Formula	Space group	Functional	Birefringence value (Δn) at λ = 230 nm	RI at 230 nm	Calculated optical absorption edge minus bandgap [eV]	measured
CaAs₂O₆	No. 162	an independent-particle absorption spectrum (r2SCAN, shifted to G0W0's gap)	0.073	1.90	0.32	refractive index = 1.629 (at 589 nm, least principal value)
AsO2	Pnma	an independent-particle absorption spectrum (r2SCAN, shifted to G0W0's gap)	0.039	1.96	0.15	-
SrAl₂Se₄	No. 66	an independent-particle absorption spectrum (r2SCAN, shifted to G0W0's gap)	0.299	3.35	0.12	-